Calculated properties

We ran r²SCAN on hexagonal ZnAl2Rh2O7 (#186) and found that its bulk modulus B_0 is 228 GPa.
We ran r²SCAN on tetragonal ScInS3 (#141) and found that its bulk modulus B_0 is 58 GPa.
We ran r²SCAN on rhombohedral DyBi3O6 (#148) and found that its bulk modulus B_0 is 55 GPa.
When Zr12P13Se11 (Pmm2) is calculated with r2SCAN+rVV10, the bulk modulus B_0 is 101 GPa.
When cubic CoAcO3 (#221) (treated as non-magnetic) is calculated with r²SCAN, the bulk modulus B_0 is 206 GPa.
We ran r²SCAN on tetragonal LiAl2PN4 (#121) and found that its bulk modulus B_0 is 188 GPa.
We ran r²SCAN on rhombohedral CoAl3O6 (#148) and found that its bulk modulus B_0 is 260 GPa.
When ScAl3SiC4 (P3m1) is calculated with r²SCAN, the bulk modulus B_0 is 181 GPa.
We ran r²SCAN on orthorhombic Nb3Os2CuSn3 (#44) and found that its bulk modulus B_0 is 161 GPa.
When Sr2CuO2Br (R-3m) is calculated with r²SCAN, the bulk modulus B_0 is 53 GPa.
We ran r2SCAN+rVV10 on orthorhombic La5P4Se (#71) and found that its bulk modulus B_0 is 78 GPa.
We ran r²SCAN on cubic LiPbF3 (#221) and found that its bulk modulus B_0 is 92 GPa.
When BaLu2NiO5 (P4/mbm) is calculated with r²SCAN, the bulk modulus B_0 is 164 GPa.
We ran r²SCAN on trigonal Ce2PON (#156) and found that its bulk modulus B_0 is 125 GPa.
When orthorhombic NaSrPd4 (#65) is calculated with LDA, the bulk modulus B_0 is 81 GPa.
When rhombohedral Ba3Y4O9 (#146) is calculated with r²SCAN, the bulk modulus B_0 is 112 GPa.
When tetragonal RhTaO4 (#109) is calculated with r²SCAN, the bulk modulus B_0 is 249 GPa.
When orthorhombic AgCuS (#63) is calculated with r²SCAN, the bulk modulus B_0 is 51 GPa.
When RhOF (P21/c) is calculated with r²SCAN, the bulk modulus B_0 is 165 GPa.
We ran r²SCAN on NdPaN2Se (P2/m) and found that its bulk modulus B_0 is 120 GPa.
When cubic YOF (#216) is calculated with r²SCAN, the bulk modulus B_0 is 156 GPa.
When CsAu (Fm-3m) is calculated with r²SCAN, the bulk modulus B_0 is 10 GPa.